With r²SCAN, we obtain for Pr₂Ni (C2/m) (spin-orbit: if heavy) a phonon-limited resistivity at 300 K along the best direction in r2SCAN, with any correction for spin-orbit coupling of 133.93 μΩ cm, a ratio of the highest to the lowest resistivity by direction in r2SCAN, with any correction for spin-orbit coupling of 1.41, a phonon-limited resistivity at 77 K by Ziman's formula in r2SCAN, with any correction for spin-orbit coupling of 34.17 μΩ cm, a rise of the phonon-limited resistivity with temperature at 300 K in r2SCAN, with any correction for spin-orbit coupling of 0.341 % per K, a Drude lifetime of the electrons at 300 K in r2SCAN, with any correction for spin-orbit coupling of 4.8 fs and a plasma energy in r2SCAN, with any correction for spin-orbit coupling of 2.58 eV.

Calculations on Zr2Zn (I4/mcm) (spin-orbit: if heavy) with r²SCAN yield a phonon-limited resistivity at 300 K along the best direction in r2SCAN, with any correction for spin-orbit coupling of 60.38 μΩ cm, a ratio of the highest to the lowest resistivity by direction in r2SCAN, with any correction for spin-orbit coupling of 1.34, a phonon-limited resistivity at 77 K by Ziman's formula of 12.61 μΩ cm, a rise of the phonon-limited resistivity with temperature at 300 K in r2SCAN, with any correction for spin-orbit coupling of 0.354 % per K, a Drude lifetime of the electrons at 300 K in r2SCAN, with any correction for spin-orbit coupling of 8.5 fs and a plasma energy in r2SCAN, with any correction for spin-orbit coupling of 2.82 eV.

With r²SCAN, we obtain for Ba2PdGa7 (P4mm) (spin-orbit: if heavy) a phonon-limited resistivity at 300 K along the best direction in r2SCAN, with any correction for spin-orbit coupling of 24.95 μΩ cm, a ratio of the highest to the lowest resistivity by direction in r2SCAN, with any correction for spin-orbit coupling of 2.13, a phonon-limited resistivity at 77 K by Ziman's formula in r2SCAN, with any correction for spin-orbit coupling of 5.89 μΩ cm, a rise of the phonon-limited resistivity with temperature at 300 K in r2SCAN, with any correction for spin-orbit coupling of 0.348 % per K, a Drude lifetime of the electrons at 300 K of 8.15 fs and a plasma energy in r2SCAN of 4.45 eV.

With r²SCAN, we obtain for YZr₄N₄ (C2/m) (spin-orbit: if heavy) a phonon-limited resistivity at 300 K along the best direction in r2SCAN, with any correction for spin-orbit coupling of 40.73 μΩ cm, a ratio of the highest to the lowest resistivity by direction in r2SCAN, with any correction for spin-orbit coupling of 1.47, a phonon-limited resistivity at 77 K by Ziman's formula in r2SCAN, with any correction for spin-orbit coupling of 4.42 μΩ cm, a rise of the phonon-limited resistivity with temperature at 300 K in r2SCAN, with any correction for spin-orbit coupling of 0.426 % per K, a Drude lifetime of the electrons at 300 K in r2SCAN, with any correction for spin-orbit coupling of 6.9 fs and a plasma energy in r2SCAN, with any correction for spin-orbit coupling of 3.88 eV.

With r²SCAN, we obtain for Zr₄Zn₂O (C2/m) a phonon-limited resistivity at 300 K along the best direction in r2SCAN, with any correction for spin-orbit coupling of 49.43 μΩ cm.

Calculations on Li₈Cd₃ (R-3m) with r²SCAN yield a phonon-limited resistivity at 300 K along the best direction in r2SCAN, with any correction for spin-orbit coupling of 19.60 μΩ cm.

Calculations on V₂P (Pnma) with r²SCAN yield a phonon-limited resistivity at 300 K along the best direction in r2SCAN, with any correction for spin-orbit coupling of 39.63 μΩ cm.

Calculations on NiPdSi₂ (P2₁/m) with r²SCAN yield a phonon-limited resistivity at 300 K along the best direction in r2SCAN, with any correction for spin-orbit coupling of 14.83 μΩ cm.

With r²SCAN, we obtain for ScTi₄N₅ (I4/m) a phonon-limited resistivity at 300 K along the best direction in r2SCAN, with any correction for spin-orbit coupling of 21.43 μΩ cm.

Calculations on ScCoNiSi3 (I4/mmm) (spin-orbit: if heavy) with r²SCAN yield a phonon-limited resistivity at 300 K along the best direction in r2SCAN, with any correction for spin-orbit coupling of 31.57 μΩ cm, a ratio of the highest to the lowest resistivity by direction in r2SCAN, with any correction for spin-orbit coupling of 2.03, a phonon-limited resistivity at 77 K by Ziman's formula in r2SCAN, with any correction for spin-orbit coupling of 4.38 μΩ cm, a rise of the phonon-limited resistivity with temperature at 300 K in r2SCAN, with any correction for spin-orbit coupling of 0.386 % per K, a Drude lifetime of the electrons at 300 K in r2SCAN, with any correction for spin-orbit coupling of 9.5 fs and a plasma energy in r2SCAN, with any correction for spin-orbit coupling of 3.68 eV.

Calculations on In₂AsS (P4/mmm) with r²SCAN yield a phonon-limited resistivity at 300 K along the best direction in r2SCAN, with any correction for spin-orbit coupling of 14.81 μΩ cm.

Calculations on Ca₅ScO₆ (C2/m) with r²SCAN yield a phonon-limited resistivity at 300 K along the best direction in r2SCAN, with any correction for spin-orbit coupling of 22.61 μΩ cm.

Calculations on LiTiGa₆ (P4/mmm) (spin-orbit: if heavy) with r²SCAN yield a phonon-limited resistivity at 300 K along the best direction in r2SCAN, with any correction for spin-orbit coupling of 26.02 μΩ cm, a ratio of the highest to the lowest resistivity by direction in r2SCAN, with any correction for spin-orbit coupling of 1.62, a phonon-limited resistivity at 77 K by Ziman's formula of 5.82 μΩ cm, a rise of the phonon-limited resistivity with temperature at 300 K in r2SCAN, with any correction for spin-orbit coupling of 0.351 % per K, a Drude lifetime of the electrons at 300 K in r2SCAN, with any correction for spin-orbit coupling of 4.5 fs and a plasma energy in r2SCAN, with any correction for spin-orbit coupling of 6.02 eV.

Calculations on Sc2Rh6B (Fm-3m) with r²SCAN yield a phonon-limited resistivity at 300 K along the best direction in r2SCAN, with any correction for spin-orbit coupling of 11.80 μΩ cm.

With r²SCAN, we obtain for YRh₃In₂ (P-3m1) a phonon-limited resistivity at 300 K along the best direction in r2SCAN, with any correction for spin-orbit coupling of 14.35 μΩ cm.

Calculations on La₃CS₂ (Fddd) with r²SCAN yield a phonon-limited resistivity at 300 K along the best direction in r2SCAN, with any correction for spin-orbit coupling of 46.94 μΩ cm.

Calculations on Ca₂Ru₂Al (Immm) (spin-orbit: if heavy) with r²SCAN yield a phonon-limited resistivity at 300 K along the best direction in r2SCAN, with any correction for spin-orbit coupling of 7.92 μΩ cm, a ratio of the highest to the lowest resistivity by direction in r2SCAN, with any correction for spin-orbit coupling of 9.90, a phonon-limited resistivity at 77 K by Ziman's formula in r2SCAN, with any correction for spin-orbit coupling of 3.04 μΩ cm, a rise of the phonon-limited resistivity with temperature at 300 K in r2SCAN, with any correction for spin-orbit coupling of 0.356 % per K, a Drude lifetime of the electrons at 300 K in r2SCAN, with any correction for spin-orbit coupling of 13.4 fs and a plasma energy in r2SCAN, with any correction for spin-orbit coupling of 4.69 eV.

With r²SCAN, we obtain for Ti₃GaO (Cmcm) (spin-orbit: if heavy) a phonon-limited resistivity at 300 K along the best direction in r2SCAN, with any correction for spin-orbit coupling of 27.02 μΩ cm, a ratio of the highest to the lowest resistivity by direction in r2SCAN, with any correction for spin-orbit coupling of 5.35, a phonon-limited resistivity at 77 K by Ziman's formula in r2SCAN, with any correction for spin-orbit coupling of 5.90 μΩ cm, a rise of the phonon-limited resistivity with temperature at 300 K of 0.396 % per K, a Drude lifetime of the electrons at 300 K in r2SCAN, with any correction for spin-orbit coupling of 8.4 fs and a plasma energy in r2SCAN, with any correction for spin-orbit coupling of 3.26 eV.

Calculations on SrPd₅Ge₂ (Immm) with r²SCAN yield a phonon-limited resistivity at 300 K along the best direction in r2SCAN, with any correction for spin-orbit coupling of 12.52 μΩ cm.

With r²SCAN, we obtain for ScGa₂ (Imma) a phonon-limited resistivity at 300 K along the best direction in r2SCAN, with any correction for spin-orbit coupling of 21.11 μΩ cm.

With r²SCAN, we obtain for Zr3BeN (Cmcm) a phonon-limited resistivity at 300 K along the best direction in r2SCAN, with any correction for spin-orbit coupling of 37.94 μΩ cm.

Calculations on SrPdIn₂ (Cmcm) with r²SCAN yield a phonon-limited resistivity at 300 K along the best direction in r2SCAN, with any correction for spin-orbit coupling of 16.36 μΩ cm.

Calculations on Sr₂Al₇Ge (P4mm) with r²SCAN yield a phonon-limited resistivity at 300 K along the best direction in r2SCAN, with any correction for spin-orbit coupling of 19.12 μΩ cm.

Calculations on B32 NaIn with r²SCAN yield a phonon-limited resistivity at 300 K along the best direction in r2SCAN, with any correction for spin-orbit coupling of 27.50 μΩ cm.

Calculations on Y₃As₂S (Immm) with r²SCAN yield a phonon-limited resistivity at 300 K along the best direction in r2SCAN, with any correction for spin-orbit coupling of 16.24 μΩ cm.

Calculations on Nb₂InC MAX phase (P6₃/mmc) with r²SCAN yield a phonon-limited resistivity at 300 K along the best direction in r2SCAN, with any correction for spin-orbit coupling of 20.02 μΩ cm.

With r²SCAN, we obtain for Ti₂Si (I4/mcm) a phonon-limited resistivity at 300 K along the best direction in r2SCAN, with any correction for spin-orbit coupling of 17.10 μΩ cm.

Calculations on Y3GaN (Pm-3m) with r²SCAN yield a phonon-limited resistivity at 300 K along the best direction in r2SCAN, with any correction for spin-orbit coupling of 26.91 μΩ cm.

Calculations on Ti5Ge3 (P63/mcm) with r²SCAN yield a phonon-limited resistivity at 300 K along the best direction in r2SCAN, with any correction for spin-orbit coupling of 36.64 μΩ cm.

With r²SCAN, we obtain for hexagonal Ti₅Si₃ a phonon-limited resistivity at 300 K along the best direction in r2SCAN, with any correction for spin-orbit coupling of 30.72 μΩ cm.

With r²SCAN, we obtain for Y₂Ge (Cmcm) (spin-orbit: if heavy) a phonon-limited resistivity at 300 K along the best direction in r2SCAN, with any correction for spin-orbit coupling of 48.96 μΩ cm, a ratio of the highest to the lowest resistivity by direction in r2SCAN, with any correction for spin-orbit coupling of 1.79, a phonon-limited resistivity at 77 K by Ziman's formula in r2SCAN, with any correction for spin-orbit coupling of 11.38 μΩ cm, a rise of the phonon-limited resistivity with temperature at 300 K in r2SCAN, with any correction for spin-orbit coupling of 0.352 % per K, a Drude lifetime of the electrons at 300 K in r2SCAN, with any correction for spin-orbit coupling of 28.3 fs and a plasma energy in r2SCAN of 1.66 eV.

Calculations on V₂B (I4/m) with r²SCAN yield a phonon-limited resistivity at 300 K along the best direction in r2SCAN, with any correction for spin-orbit coupling of 16.61 μΩ cm.